Calculated properties

formula & functional & d(ad–Te), shortest, most stable site [angstrom] & had at the global-minimum site (zero at the clean surface's outermost atom) [angstrom] & Bader charge q in the most favorable site [e] & magnitude of the Hirshfeld atomic spin population N↑ − N↓ of the adatom at the minimum-energy site [Bohr magnetons] \\
\hline
single Ga adatom on 1L-MoTe2 & r2SCAN+rVV10 & 2.90 & 2.00 & 0.46 & 0.01 \\